Computed values

At the r2SCAN+rVV10 level, BaCu2O4 in Cmmm shows a bulk modulus of 73 GPa. At the r2SCAN level, La4InAlTiTa4O20 in P-1 shows a net moment of 0.00 μB/atom. According to r2SCAN, Cu2Sb-type manganese aluminum germanide has a net moment of 0.79 μB/atom. When it is measured, the saturation moment per atom is 0.567 μB (Cu2Sb type). According to TASK, LiRhSi2O6 in C2/c has a calculated band gap of 2.25 eV. At the r2SCAN+rVV10 level, selenium dioxide in P2_12_12_1 shows a shear modulus of 18 GPa and a Young's modulus of 43 GPa. According to r2SCAN-L, V5N6 in P6_3/mcm has a net moment of 0.08 μB/atom. At the r2SCAN level, the (0001) surface of Ge3B7As3N7 in P-3 shows an ionization energy of 5.61 eV. At the r2SCAN level, La3CBi(101) surface in Pnma shows a work function of 2.83 eV. At the G0W0 with spin-orbit coupling level, Y3O3(OH)Se in C2 shows a calculated band gap of 3.83 eV. According to r2SCAN, the (010) surface of W4Co2InSn in Cmcm has a work function of 4.58 eV. According to r2SCAN, Ti3Si2B2 in P-6m2 has a volume of 12.4 Å³/atom. According to HSE06, Li3BiZn2O6 in C2/m has a volume of 10.0 Å³/atom.